O at the Σ13 (510)[001] STGB in fcc Cu, most stable solute configuration, Γ = 1/0.98 atoms/nm²; r²SCAN; shortest O-Cu distance from the solute 1.94 Å; Bader charge of the O solute -1.15 e; Voronoi volume of the O solute 8.9 Å³